Q: What does r2SCAN+rVV10 give for the band of the Si-O stretch of OH bonded to Si (mixed with the motion of the slab's own bonds; 3 modes per cell) at the reacting site after the step Ga-O-H* + HfCl4 → Ga-O-HfCl3* + HCl (earlier: GaMe3 binds at O-H and loses Me as CH4, then H2O replaces the grafted group's Me with OH, releasing CH4 (twice)) on hydroxylated α-cristobalite SiO2(101) (single silanols, 4.9 OH/nm²) (1.6 nm² cell) (remark: such values missed their lab check in r2SCAN+rVV10; the product may have lower forms)?
A: The harmonic vibrational frequency of the band's lowest mode is 955 1/cm and the max. harmonic freq. in the band is 970 1/cm.

Q: What does r2SCAN+rVV10 give for the band of the Si-O stretch of OH bonded to Si (the lower in wavenumber of 2 such; 10 modes per cell) at the reacting site before the step O-H* + HfCl4 → O-HfCl3* + HCl on 4H-SiC(0001) surface with each topmost Si atom terminated by one OH group (1.0 nm² cell) (remark: an idealized termination)?
A: The harmonic vibrational frequency of the band's lowest mode is 839 1/cm and the max. harmonic freq. in the band is 867 1/cm.